First-principles data

Within LAK ΔSCF on r2SCAN geometries, a Hf atom (bonded to 7 O at 2.08 to 2.83 Å; 2.3 Å from the defect's centre; 3.0 Å into the amorphous HfO2 from the electrode's outer plane) at an O vacancy (4.3 Å into the amorphous HfO2 from the electrode's outer plane) in a stack of metal-insulator-metal stack (amorphous HfO$_{2}$, TiN(001) electrodes) (remark: atoms' shifts narrowly missed their lab check; one small model of the interface; the stack has a lower, rebuilt form; a final state screened by an electron from the metal, up to 1 eV under the poorly screened one; the oxide's binding energies are probably too high) is found to have an offset of the solid's Fermi-referenced Hf 4f binding energy from the vacuum-referenced Hf 4f ionization energy of gaseous HfF$_{4}$ of -7.96 eV.